| Crystal | Space group | System | Theory | Remark | Result |
|---|---|---|---|---|---|
| Sc2Ir5SiB2 | P4/mbm | (211) surface | r²SCAN | - | surface energy 2.06 J/m² |
| monoclinic Ti₃₂C₂₄N₈S | Cm, no. 8 | spin polarisation off | r²SCAN | - | formation energy -1.17 eV per atom |
| monoclinic InBiO₄ | P2/c, no. 13 | (111̄) face | HSE06, as a correction to r²SCAN+rVV10 | about 0.7 eV less on a face of like energy; a learned potential puts a cut that couldn't be used 0.18 J/m² lower | ionisation energy by HSE06 8.82 eV; electron affinity by HSE06 at the most stable face 7.37 eV |
| trigonal Pt₂Sc₃ | P3̄m1, no. 164 | (0001) face | the study of a molecule's splitting in DFT (RPBE, on a path from the gas that only a learned potential relaxed) | on (0001) | barrier to splitting gaseous O2 in RPBE 0.00 eV |
| cubic Ge₃Sb₄O₁₂ | I4̄3d, no. 220 | - | r²SCAN | - | shear modulus 37 GPa; Young's modulus 84 GPa |
| kingstonite (Rh₃S₄) | - | - | r²SCAN | - | net magnetic moment 0.00 μB per atom |
| tetragonal Sc₅Sb₄Se | I4/m, no. 87 | (310) face | r²SCAN+rVV10 | - | work function 3.96 eV |
| zinc-blende CdS | F-43m | interstitial H | the study of a defect (r²SCAN, against HSE06's band edges) | - | defect's formation energy in mid-gap, under the growth that favours it 1.21 eV |
| Y2Si4CN6 | P21/c | B on Si's site | the study of a defect (r²SCAN, against HSE06's band edges, with one trapped carrier's self-interaction removed) | - | defect's formation energy in mid-gap, under the growth that favours it 2.26 eV |
| trigonal Hf₃C₂N | P3̄m1, no. 164 | - | r²SCAN+rVV10 | - | volume 12.1 Å³ per atom |
| tetragonal Pr₃Si₂ | P4/mbm, no. 127 | (221) face | r²SCAN | - | surface energy 1.09 J/m² |
| trigonal Nb₂FeBa₃O₉ | P3̄m1, no. 164 | neutral oxygen-site vacancy (V_O), in the oxygen-rich limit | r²SCAN | - | formation energy 5.82 eV |
| Zr6P2O | C2/m | (310) surface | r²SCAN | - | surface energy 1.59 J/m² |
| Ca4LaO(BO3)3 | Cm | - | r²SCAN | - | formation energy -3.21 eV per atom |
| NaYMgWO6 | P21 | neutral O vacancy, O-rich | r²SCAN | - | formation energy 5.94 eV |
| orthorhombic MoRb₂O₄ | Pnma, no. 62 | (001) face | r²SCAN+rVV10 | perhaps lowered by a distortion | surface energy 0.38 J/m² |